a-SiO2 (4.1 OH/nm²), N atom (in C6H16N, which has no bond to the surface; bonded to H and 3 C; donating an H bond to O) of reacted NEt3 (turned into C6H16N (with H from the slab, with no bond to the surface)), coverage 0.69 per nm² by HSE06 ΔSCF on r2SCAN+rVV10 geometries (remark: not checked against measurements; one small patch, and a learned potential made the glass; the surface is metastable, as it has a lower form; other products may be lower) => core-level N 1s binding-energy shift (relative to N bonded to 3 C in gaseous NEt3) 2.83 eV